Computed values

When Sn3In8 in C2/m, #12 is calculated with MACE-MPA-0 (machine-learned potential) (remark: doubtful: it relaxed to a cell whose proportions differ from the given one's by over 8%), the lowest q = 0 optical phonon frequency ν_opt (minus sign if imaginary) is 20.84 cm^-1.

We ran rVV10 on ZrSnS2Te2 in Pm and found that its bulk modulus B is 27 GPa.

We ran SG4 on Rh2Ir7La3 in R-3m, #166 (remark: doubtful: it includes the strain energy of another functional's geometry) and found that its heat of formation is -0.49 eV per atom.

We ran rVV10 on a neutral Ba vacancy defect (Vac_Ba) (9-fold site) in Al5Ba5P in P-6m2, #187 (pure-element reservoirs, 44-atom supercell) (remark: doubtful: it includes the strain energy of another functional's geometry) and found that its ΔE_f is 0.58 eV.

When the (11-20) surface of CaTiSb2 in R3m (6.0 Å film) is calculated with r2SCAN, the mean nearest-neighbour distance is 2.796 angstrom, the separation of the film's two opposite outermost atomic planes is 4.771 angstrom and the minimum atomic pair distance r_min is 2.658 angstrom.

When InSc7 in Fm-3m, #225 is calculated with optB88-vdW, the N(E) within ~0.4 eV of E_F is 1.634 states/eV per atom.

When HBiSe2O6 in Cc, #9 is calculated with HSEsol+SOC, the effective mass of electrons is 1.64 m_e.

We ran HSE06 on neutral Rh on the Ge site (Rh_Ge) in Ga2Rh2Ge in P-3m1, #164 (pure-element reservoirs, 30-atom supercell) (remark: doubtful: it includes the strain energy of another functional's geometry) and found that its ΔE_f is 1.41 eV.